In experiments on bulk Ti0.625Mo0.375 (alloy, bcc, Im-3m), the band gap is 0 eV (a metal, no gap).
Q: What does HSE06 give for Ti₅Mo₃ (1 1 0) in P4/mmm (4.5 Å slab)?
A: The computed bandgap is 0.00 eV.

Task: estimate the r²SCAN result for Au₃Ag₄ (0 1 0) in Immm (8.2 Å slab).
Answer: surface energy per unit area 1.05 J/m²

Task: estimate the r2SCAN+D3(BJ)-ATM result for the Ta(In) defect in InN (1 in every 18 substituted).
Answer: substitution energy E_sub -1.69 eV

Q: What does PBEsol give for Co₄Pd₂Ni (112̄0) in R3m (6.4 Å slab)?
A: The average distance from each atom to its closest neighbor is 2.379 Å, the vertical distance between the film's topmost and bottommost nuclei is 5.533 Å and the shortest interatomic contact is 2.276 Å.

Task: estimate the PBEsol result for the (110) surface of Ti3Mo in Imma (6.8 Å film).
Answer: surface energy per unit area 2.10 J/m²

Task: estimate the PBEsol result for Ca₅Hg₃ in Fmmm.
Answer: DOS within ~0.4 eV of EF 0.892 states/eV per atom

Task: estimate the BEEF-vdW result for the neutral V(Yb) defect in LiYbCu₂P₂ in P3̄m1 (24-atom supercell, referenced to the pure elements) (remark: doubtful: it includes the strain energy of another functional's geometry).
Answer: E_f 4.38 eV

Q: What does r²SCAN give for CrFeSb4 in P2/m?
A: The net spin moment is 0.67 μB per atom.

Q: What does PET-MAD-S 1.6+D3(BJ) (machine-learned potential) give for NaLi2LaP2 in P-3m1?
A: The V/N is 18.5 Å^3/atom.

Task: estimate the HSE06 result for In₆AlGa₃P₂As₈ in C2.
Answer: ΔHf -0.40 eV atom⁻¹

Q: What does r²SCAN give for Ca₂W₂N₅ in C2/m?
A: The shortest interatomic contact is 1.772 Å.

Q: What does HSE06 give for Cs2HfBr5I in I4mm?
A: The directionally averaged hole effective mass (harmonic mean) is 1.040 m0.

Task: estimate the PET-MAD-S 1.6 (machine-learned potential) result for Au₂ZnAl₂ in Pmmn (remark: without LO-TO splitting).
Answer: highest optical phonon frequency at Γ 291 1/cm

Q: What does HSE06 give for Zr₆CN₃ in C2?
A: The V/N is 14.7 Å^3/atom.

Q: What does HSE06 give for SnZrBr₆ in R3̄?
A: The computed max. energy gap near EF is 2.569 eV and the computed E_LUMO − E_HOMO is 2.569 eV.

Task: estimate the PBEsol result for Pt₇Ge in Fm3̄m.
Answer: DOS within ~0.4 eV of EF 0.950 states/eV per atom

Q: What does HSE06 give for Ga substituting for Cu in Rb2CuCl2Br2 in P21/c (1 in 4) (remark: doubtful)?
A: The total magnetic moment per cell is 2 μ_B and the largest atomic spin magnetic moment is 0.441 μ_B.

Task: estimate the PBEsol result for Mg₂PbS₃ (112̄0) in P3̄m1 (7.6 Å slab).
Answer: electron affinity 3.28 eV

Q: What does Hartree-Fock give for Al₂SnI₆ in R3?
A: The computed bandgap is 7.97 eV.

Q: What does r2SCAN+SOC give for Ca2PdZn7 in P-4m2 (remark: doubtful)?
A: The DOS within ~0.4 eV of EF is 0.373 states/eV per atom.

Task: estimate the BEEF-vdW result for the neutral Mn(Ir) defect (13-fold site) in Ti₅MnIr₆ in Immm (24-atom supercell, referenced to the pure elements) (remark: doubtful: it includes the strain energy of another functional's geometry).
Answer: E_f 1.02 eV

Task: estimate the PBEsol result for La₈RuIrPt₂ in P2/m.
Answer: DOS within ~0.4 eV of EF 1.051 states/eV per atom

Q: What does HSE06 give for the neutral V(N) defect (next to 1 Hf and 5 Ti) in Ti₃HfCN₃ in Amm2 (cell size N_atoms = 32)?
A: The DOS within ~0.4 eV of EF is 0.297 states/eV per atom.

Q: What does HSE06 give for the (100) surface of HfZrTa2Si2 in I4mm (3.8 Å film)?
A: The DOS within ~0.2 eV of EF is 0.997 states/eV per atom.